{"formula": "(1 1 0)-oriented GaZnFe4 surface", "sg": "No. 12", "case": "3.5 Å thin film", "xc": "HISS", "net magnetic moment [μB per atom]": 2.15}
{"formula": "(11-20)-oriented OsCrKO6 surface", "sg": "No. 149", "case": "5.1 Å thin film", "xc": "HSE06", "remark": "not the ground state", "net magnetic moment [μB per atom]": 0.11}
{"formula": "(1 1 0)-oriented inverse Heusler CoMn2Sb surface", "case": "4.2 Å thin film", "xc": "SCAN+rVV10", "net magnetic moment [μB per atom]": 2.38}
{"formula": "Ga2Co2Sr", "case": "(100) thin film, roughly 10 Å in thickness, outermost Ga sites occupied by Sn", "xc": "r²SCAN", "net magnetic moment [μB per atom]": 0.51}
{"formula": "(1 0 0)-oriented CrLi2NaO4 surface", "sg": "No. 121", "case": "12.5 Å thin film", "xc": "PBEsol", "net magnetic moment [μB per atom]": 0.12}
{"formula": "PdPt2Co", "sg": "No. 123", "xc": "PBEsol", "net magnetic moment [μB per atom]": 0.73}
{"formula": "AgCuF6", "sg": "R-3", "xc": "r²SCAN", "net magnetic moment [μB per atom]": 0.00}
{"formula": "Cr2O3", "case": "(010) thin film, roughly 8 Å in thickness, outermost Cr sites occupied by V", "xc": "MS-B86bl", "net magnetic moment [μB per atom]": 1.00}
{"formula": "rhombohedral CrCl3", "sg": "R-3", "case": "sheet, 2 layers", "xc": "LDA", "net magnetic moment [μB per atom]": 0.75}
{"formula": "Pb3Fe2V", "sg": "No. 65", "xc": "r²SCAN", "net magnetic moment [μB per atom]": 1.15}
{"formula": "MnPtCuAl", "case": "(110) film, about 11 Å thick, with Ga for the outermost Al", "xc": "r²SCAN", "net magnetic moment [μB per atom]": 1.06}
{"formula": "Ag2Mn2AsS6", "sg": "No. 12", "xc": "HSE12", "remark": "not the ground state", "net magnetic moment [μB per atom]": 0.64}
{"formula": "(1 0 1)-oriented Zn3Fe4 surface", "sg": "No. 139", "case": "8.6 Å thin film", "xc": "BEEF-vdW", "net magnetic moment [μB per atom]": 1.33}
{"formula": "ReMo4S9Te", "sg": "No. 8", "case": "two-dimensional (2D) nanosheet, 1-layer-thick film", "xc": "r2SCAN+D3(BJ)", "net magnetic moment [μB per atom]": 0.03}
{"formula": "Cu2Pd2Ag4Fe", "sg": "No. 8", "xc": "PBEsol", "net magnetic moment [μB per atom]": 0.40}
{"formula": "NiK2O2", "case": "(110) thin film, roughly 11 Å in thickness, outermost Ni sites occupied by Mn", "xc": "PBEsol", "net magnetic moment [μB per atom]": 0.69}
{"formula": "CrCuS2", "sg": "No. 160", "xc": "WC", "net magnetic moment [μB per atom]": 0.75}
{"formula": "Mn2FeGa", "case": "(110) film, about 8 Å thick, with Sn for the outermost Ga", "xc": "PBEsol", "remark": "doubtful: the cells may be in different spin or electronic states, so their differences needn't come from the stated change", "net magnetic moment [μB per atom]": 0.46}
{"formula": "AlNi2Tm2", "sg": "No. 71", "xc": "HSE06", "net magnetic moment [μB per atom]": 0.80}
{"formula": "FeCo5Al4", "case": "(110) film, about 8 Å thick, with Sn for the outermost Al", "xc": "PBEsol", "net magnetic moment [μB per atom]": 0.47}
{"formula": "(10-10)-oriented Ga2Mn2Ge surface", "sg": "No. 164", "case": "7.1 Å thin film", "xc": "r²SCAN", "net magnetic moment [μB per atom]": 1.37}
{"formula": "NiCo2Fe2", "sg": "No. 160", "xc": "OFR2", "net magnetic moment [μB per atom]": 1.84}
{"formula": "Ga2Rh3Mn", "sg": "No. 10", "xc": "HSE06", "net magnetic moment [μB per atom]": 0.80}
{"formula": "(1 0 0)-oriented Mn2CaNP surface", "sg": "No. 63", "case": "7.1 Å thin film", "xc": "r²SCAN", "net magnetic moment [μB per atom]": 1.35}
{"formula": "(0 1 0)-oriented FeNbGe surface", "sg": "No. 62", "case": "9.5 Å thin film", "xc": "HSE06", "net magnetic moment [μB per atom]": 0.86}
{"formula": "CuNi4Pt5", "sg": "No. 123", "xc": "LDA", "net magnetic moment [μB per atom]": 0.33}
{"formula": "(11-20)-oriented InNiRbCl6 surface", "sg": "No. 149", "case": "6.3 Å thin film", "xc": "SOGGA", "net magnetic moment [μB per atom]": 0.22}
{"formula": "Sn2CoFeCu", "sg": "No. 51", "xc": "PBEsol", "net magnetic moment [μB per atom]": 0.25}
{"formula": "CrLaAs2", "case": "(11-20) thin film, film thickness ~8 Å, plane indexed on the ordered lattice", "xc": "mBEEF", "net magnetic moment [μB per atom]": 0.76}
{"formula": "(1 0 0)-oriented Ni5Ge surface", "sg": "No. 12", "case": "3.7 Å thin film", "xc": "HISS", "remark": "doubtful: the run may have ended in a false, metastable or unconverged electronic or spin state", "net magnetic moment [μB per atom]": 0.73}
{"formula": "(1 1 0)-oriented Pd5Fe3 surface", "sg": "No. 123", "case": "5.7 Å thin film", "xc": "HSE06", "net magnetic moment [μB per atom]": 1.48}
{"formula": "(1 0 0)-oriented AgFeKF6 surface", "sg": "No. 5", "case": "8.8 Å thin film", "xc": "optB88-vdW", "net magnetic moment [μB per atom]": 0.44}